Calculated properties

| compound | case | theory | remark | result |
|---|---|---|---|---|
| IrF$_{4}$/Ir(100) | - | detailed balance with unit sticking on RPBE//rev-vdW-DF2 | the same calculation in rev-vdW-DF2 missed its lab check on binding energies | log10(k$_{des}$/s⁻¹) at 200 °C 1.1; log10(k$_{des}$/s⁻¹) at 300 °C 3.9; log10(k$_{des}$/s⁻¹) at 400 °C 5.8 |
| Cu_4 on TiN(111) where O fully occupies the sites of the next N layer and one O in three carries H | most stable structure located, not reacted with the substrate | RPBE | the same calculation in r2SCAN+rVV10 missed its lab check; the intact adatom is only metastable; an idealized termination | E_(N−1) + E$_{1}$ − E$_{N}$ (adsorbed clusters and isolated adatom) 0.97 eV |
| α-cristobalite SiO$_{2}$(101) with 4.9 Q3 silanols (single Si-OH) per nm² | reaction O-Si(OEt)3* + H2O → O-Si(OH)(OEt)2* + EtOH (co-reactant's ligand exchange; following O-H* + Si(OEt)4 → O-Si(OEt)3* + EtOH; the grafted Si is bonded to one O of the surface), 1.63 nm² surface cell | transition-state theory on RPBE//r2SCAN+rVV10 | r2SCAN+rVV10 missed its lab check on barriers; a higher saddle may lie on the way | log10(rate/s⁻¹) per free site from the gas at 1 Torr, 100 °C -16.0; log10(rate/s⁻¹) per free site from the gas at 1 Torr, 200 °C -12.5; log10(rate/s⁻¹) per free site from the gas at 1 Torr, 300 °C -10.2; log10(rate/s⁻¹) per free site from the gas at 1 Torr, 400 °C -8.6; lg(k/s⁻¹), adsorbed state → TS, at 100 °C -9.2; lg(k/s⁻¹), adsorbed state → TS, at 200 °C -4.9 |
| SiH$_{2}$I$_{2}$* → SiH$_{2}$I* + I* on the Si-terminated NbSi$_{2}$(10$\bar{1}$2) surface with 7.8 CH$_{3}$/nm² preadsorbed | surface cell area 1.53 nm² | r2SCAN+rVV10//rev-vdW-DF2 | the same calculation in rev-vdW-DF2 missed its lab check on clean surfaces' barriers; the saddle has no imaginary mode on a rigid slab; the surface itself rearranges; the layer rearranges into a higher form than its reference, and a lower one may exist; may include a further rebuilding of the surface; any barrier to entering the layer is left out; an earlier saddle may be higher | transition-state energy referenced to the vapor-phase reactant 0.50 eV |
| CoH(PF$_{3}$)$_{4}$* → Co(PF$_{3}$)$_{4}$* + H* on Co-precovered Co/Si-terminated CoSi(100) (20.5 Co/nm²) | surface cell area 1.56 nm² | RPBE//rev-vdW-DF2 | may include the slab's own magnetism; it may split as it lands; the reactant is unbound in this method, so this means little | reaction barrier measured from the adsorbed reactant 0.22 eV |
| Ta-substituted α-Ga$_{2}$O$_{3}$ (R-3c) ([Ta] = 1.3×10²¹ cm⁻³, 3.12% of Ga sites) | periodic array of neutral dopants, undoped r2SCAN lattice, site symmetry 1, no SOC | LAK on r2SCAN geometries | not checked against measurements; another form is close in energy, and other methods may prefer it | centroid of the lowest majority-spin Ta d-derived conduction-band level above the VBM 4.07 eV; lower band edge of the lowest majority-channel Ta d resonance in the conduction band with respect to the VBM 4.06 eV; top of the lowest tantalum d level, majority spin, in the conduction band, above the valence band edge 4.07 eV; occupation of the lowest majority-spin Ta d state in the CB 100 %; tantalum share of the lowest majority-spin Ta d band in the conduction band 77 % |
| MoOCl$_{4}$* + Si* → MoOCl$_{3}$* + SiCl* on Mo$_{3}$Si(110) (Si termination, precovered with 8.9 Si per nm²) | surface cell area 1.35 nm² | rev-vdW-DF2 | this method missed its lab check on clean surfaces' barriers; only an estimate, as no saddle converged; it binds differently on the clean surface | ΔΔE_TS (covered − clean, each vs. gas phase) 1.26 eV |
| Ga vacancy containing extra H near the interface of amorphous HfO$_{2}$ on amorphous InGaZnO$_{4}$ | 1.0 Å from interface 1 on the amorphous InGaZnO$_{4}$ side | DFT-r2SCAN | one site in one model; a metastable level in HSE06; the glass itself may hold the carrier; includes a wider rearrangement of the stack; an unsure charge correction; the same calculation in HSE06 missed its lab check | Fermi level above the amorphous InGaZnO$_{4}$ VBM at which charge states +3 and +2 have equal formation energy 0.92 eV |